DFT results

Task: estimate the r2SCAN meta-GGA result for NbFe2Ni intermetallic (P4/mmm, tetragonal).
Answer: resistivity times mean free path along worst axis 13.5 ×10⁻¹⁶ Ω m² and spin polarisation of current -48 %

Task: estimate the r2SCAN meta-GGA result for YHf2Co9 intermetallic (R-3m, rhombohedral).
Answer: resistivity times mean free path along worst axis 17.4 ×10⁻¹⁶ Ω m² and spin polarisation of current 59 %

Task: estimate the r2SCAN+rVV10 result for tin sulfide (Sn4S5) (I4/m, tetragonal).
Answer: resistivity times mean free path along worst axis 27.4 ×10⁻¹⁶ Ω m²

Task: estimate the r2SCAN meta-GGA result for LaAu2Sn2 intermetallic (I4/mmm, tetragonal).
Answer: resistivity times mean free path along worst axis 77.2 ×10⁻¹⁶ Ω m²

Task: estimate the r2SCAN meta-GGA result for RuGa6 intermetallic (Cmcm, orthorhombic).
Answer: resistivity times mean free path along worst axis 43.4 ×10⁻¹⁶ Ω m²

Q: What does r2SCAN+rVV10 give for La2YFeBi intermetallic (P4/mmm, tetragonal)?
A: The resistivity times mean free path along worst axis is 18.6 ×10⁻¹⁶ Ω m².

Q: What does r2SCAN meta-GGA give for chromium beryllium boride (Cr2BeB2) (P4/mbm, tetragonal)?
A: The resistivity times mean free path along worst axis is 20.6 ×10⁻¹⁶ Ω m² and the spin polarisation of current is -98 %.

Task: estimate the r2SCAN+rVV10 result for barium tin phosphide (BaSnP) (P4/nmm, tetragonal).
Answer: resistivity times mean free path along worst axis 72.5 ×10⁻¹⁶ Ω m²

Q: What does r2SCAN meta-GGA give for calcium iron germanide (CaFe6Ge6) (P6/mmm, hexagonal)?
A: The resistivity times mean free path along worst axis is 46.4 ×10⁻¹⁶ Ω m².

Task: estimate the r2SCAN meta-GGA result for Rh3Pd2 (R-3m).
Answer: resistivity times mean free path along worst axis 8.33 ×10⁻¹⁶ Ω m²

Q: What does r2SCAN meta-GGA give for calcium cobalt tantalum nitride (CaCoTa2N4) (Cmcm, orthorhombic)?
A: The resistivity times mean free path along worst axis is 960 ×10⁻¹⁶ Ω m².

Task: estimate the r2SCAN meta-GGA result for Ir2AgSn4 intermetallic (R-3m, rhombohedral).
Answer: resistivity times mean free path along worst axis 40.8 ×10⁻¹⁶ Ω m²

Task: estimate the r2SCAN+rVV10 result for Ag3ThI2Br6 (C2/m).
Answer: resistivity times mean free path along worst axis 68.1 ×10⁻¹⁶ Ω m²

Q: What does r2SCAN meta-GGA give for CaLa5Ir4 intermetallic (C2/m, monoclinic)?
A: The resistivity times mean free path along worst axis is 41.1 ×10⁻¹⁶ Ω m².

Task: estimate the r2SCAN meta-GGA result for MgAg12In3 (P4/mmm).
Answer: resistivity times mean free path along worst axis 12.1 ×10⁻¹⁶ Ω m²

Q: What does r2SCAN meta-GGA give for Y5Mg4Al4 intermetallic (I4/m, tetragonal)?
A: The resistivity times mean free path along worst axis is 32.1 ×10⁻¹⁶ Ω m².